compound & symmetry & method & result & experiment \\
\hline
MnCo$_5$Se$_8$ & F$\bar{4}$3m, No. 216 & r2SCAN shifted to the HSE06 gap & long-wavelength refractive index 3.77; ε$_∞$ 14.2; optical constant n at 589 nm 3.66; direct absorption edge (α = 1 μm⁻¹) 1.74 eV; computed absorption threshold measured from the band-gap energy 0.66 eV; direct absorption edge (α = 10 μm⁻¹) 1.83 eV & - \\
NpBaNaCl$_6$ & P$\bar{3}$1c, No. 163 & r2SCAN+rVV10 shifted to the HSE06 gap & long-wavelength refractive index 1.65; ε$_∞$ 2.71; optical constant n at 589 nm 1.67; Δn (long-wavelength limit) 0.027; birefringence at 589 nm 0.032; V-number 44 & - \\
Cu$_2$AgCl$_6$ & P$\bar{1}$, No. 2 & r2SCAN+rVV10 shifted to the HSE06 gap & long-wavelength refractive index 2.47; ε$_∞$ 6.10; Δn (long-wavelength limit) 0.602; birefringence at 589 nm 0.447; direct absorption edge (α = 1 μm⁻¹) 1.85 eV; computed absorption threshold measured from the band-gap energy 0.75 eV & - \\
K2PbVCl8 & P2/m & r2SCAN+U+rVV10 shifted to the HSE06 gap & long-wavelength refractive index 1.95; ε$_∞$ 3.79; optical constant n at 589 nm 2.14; Δn (long-wavelength limit) 0.172; birefringence at 589 nm 0.313; direct absorption edge (α = 1 μm⁻¹) 1.39 eV & - \\
scandium tribromide (ScBr$_3$) & C2/m, No. 12 & r2SCAN+rVV10 shifted to the HSE06 gap & long-wavelength refractive index 1.98; ε$_∞$ 3.94; optical constant n at 589 nm 2.05; Δn (long-wavelength limit) 0.047; birefringence at 589 nm 0.058; V-number 19 & - \\
Cs2TcCl4F2 & C2/m & r2SCAN+rVV10 shifted to the HSE06 gap & long-wavelength refractive index 1.78; ε$_∞$ 3.17; optical constant n at 589 nm 1.82; Δn (long-wavelength limit) 0.157; birefringence at 589 nm 0.186; V-number 25 & - \\
Pb$_2$MgB$_2$O$_6$ & C2/m, No. 12 & r2SCAN shifted to the HSE06 gap + SOC & long-wavelength refractive index 2.16; ε$_∞$ 4.69; optical constant n at 589 nm 2.25; Δn (long-wavelength limit) 0.176; birefringence at 589 nm 0.211; V-number 18 & - \\
NaCaScCl6 & P-31c & r2SCAN+rVV10 shifted to the HSE06 gap & long-wavelength refractive index 1.72; ε$_∞$ 2.95; optical constant n at 589 nm 1.75; Δn (long-wavelength limit) 0.018; birefringence at 589 nm 0.019; V-number 36 & - \\
Ba3Fe2RhO9 & P-3m1 & r2SCAN+U shifted to the HSE06 gap & long-wavelength refractive index 2.94; ε$_∞$ 8.65; optical constant n at 589 nm 2.99; Δn (long-wavelength limit) 0.063; birefringence at 589 nm 0.321; direct absorption edge (α = 1 μm⁻¹) 1.28 eV & - \\
alpha-MnMoO4-type chromium orthovanadate & - & r2SCAN+U shifted to the HSE06 gap & long-wavelength refractive index 2.24; ε$_∞$ 5.02; optical constant n at 589 nm 2.34; Δn (long-wavelength limit) 0.122; birefringence at 589 nm 0.137; V-number 17 & - \\
EuAtCl & Pnma & r2SCAN+rVV10 shifted to the HSE06 gap & long-wavelength refractive index 2.06; ε$_∞$ 4.24; optical constant n at 589 nm 2.12; Δn (long-wavelength limit) 0.032; birefringence at 589 nm 0.038; V-number 24 & - \\
gadolinium titanate (Gd$_2$Ti$_2$O$_7$) & C2/m, No. 12 & r2SCAN shifted to the HSE06 gap & long-wavelength refractive index 1.93; ε$_∞$ 3.74; optical constant n at 589 nm 1.97; Δn (long-wavelength limit) 0.018; birefringence at 589 nm 0.020; V-number 34 & Gd2Ti2O7 (Fd-3m): refractive index 2.34 (film, approximate) \\
NiZnRbCl$_6$ & C2, No. 5 & r2SCAN+U+rVV10 shifted to the HSE06 gap & long-wavelength refractive index 2.05; ε$_∞$ 4.19; optical constant n at 589 nm 1.87; Δn (long-wavelength limit) 0.528; birefringence at 589 nm 0.727; direct absorption edge (α = 1 μm⁻¹) 1.50 eV & - \\
LaSiO$_3$F & P$\bar{6}$2c, No. 190 & r2SCAN shifted to the HSE06 gap & long-wavelength refractive index 1.69; ε$_∞$ 2.87; optical constant n at 589 nm 1.71; Δn (long-wavelength limit) 0.002; birefringence at 589 nm 0.002; V-number 75 & - \\
Au$_2$AgFrS$_2$ & C2/m, No. 12 & r2SCAN+rVV10 shifted to the HSE06 gap & long-wavelength refractive index 2.36; ε$_∞$ 5.58; optical constant n at 589 nm 2.53; Δn (long-wavelength limit) 0.236; birefringence at 589 nm 0.331; direct absorption edge (α = 1 μm⁻¹) 2.62 eV & - \\
Co$_2$CeBa$_2$O$_6$ & C2/m, No. 12 & r2SCAN+U shifted to the HSE06 gap & long-wavelength refractive index 2.08; ε$_∞$ 4.33; optical constant n at 589 nm 2.18; Δn (long-wavelength limit) 0.079; birefringence at 589 nm 0.101; V-number 12 & - \\
Tl$_3$RbCs$_2$Br$_6$ & C2/m, No. 12 & r2SCAN+rVV10 shifted to the HSE06 gap & long-wavelength refractive index 1.86; ε$_∞$ 3.47; optical constant n at 589 nm 1.92; Δn (long-wavelength limit) 0.019; birefringence at 589 nm 0.023; V-number 22 & - \\
C10H10BiN11 & Cmc21 & r2SCAN shifted to the HSE06 gap + SOC & long-wavelength refractive index 1.93; ε$_∞$ 3.71; optical constant n at 589 nm 2.01; Δn (long-wavelength limit) 0.263; birefringence at 589 nm 0.303; V-number 16 & - \\
KPbSbBr6 & P-31c & r2SCAN+rVV10 shifted to the HSE06 gap & long-wavelength refractive index 2.09; ε$_∞$ 4.38; optical constant n at 589 nm 2.21; Δn (long-wavelength limit) 0.028; birefringence at 589 nm 0.036; V-number 12 & - \\
CuYSe$_2$ & P2$_1$/c, No. 14 & r2SCAN shifted to the HSE06 gap & long-wavelength refractive index 2.96; ε$_∞$ 8.76; optical constant n at 589 nm 3.40; Δn (long-wavelength limit) 0.114; birefringence at 589 nm 0.265; direct absorption edge (α = 1 μm⁻¹) 1.84 eV & - \\
KGaPO$_4$F & Pna2$_1$, No. 33 & r2SCAN shifted to the HSE06 gap & long-wavelength refractive index 1.57; ε$_∞$ 2.46; optical constant n at 589 nm 1.58; Δn (long-wavelength limit) 0.008; birefringence at 589 nm 0.008; V-number 82 & - \\
Yb2SiS4 & P21/m & r2SCAN shifted to the HSE06 gap & long-wavelength refractive index 2.43; ε$_∞$ 5.90; optical constant n at 589 nm 2.95; Δn (long-wavelength limit) 0.214; birefringence at 589 nm 0.697; direct absorption edge (α = 1 μm⁻¹) 2.03 eV & - \\
C$_4$H$_6$ClN$_3$O$_4$ & P2$_1$/c, No. 14 & r2SCAN+rVV10 shifted to the HSE06 gap & long-wavelength refractive index 1.71; ε$_∞$ 2.93; optical constant n at 589 nm 1.75; Δn (long-wavelength limit) 0.121; birefringence at 589 nm 0.131; V-number 27 & - \\
Fe$_2$HgCl$_8$ & C2/m, No. 12 & r2SCAN+U+rVV10 shifted to the HSE06 gap & long-wavelength refractive index 1.92; ε$_∞$ 3.67; optical constant n at 589 nm 2.01; Δn (long-wavelength limit) 0.146; birefringence at 589 nm 0.189; V-number 12 & - \\